RPBE on rescaled r2SCAN geometries predicts that a free-standing (101) slab, 1.27 nm thick, of Os₂Al₃ (I4/mmm) (21 atomic planes thick, aluminum outermost on each side, initially 0.59 Å from the aluminum plane beneath) (remark: not checked against measurements) has an excess energy over the bulk crystal (0 K, surplus atoms referred to Al metal) of 0.216 eV/atom and an excess energy per nominal surface area (0 K, surplus atoms referred to Al metal) of 1.58 J/m².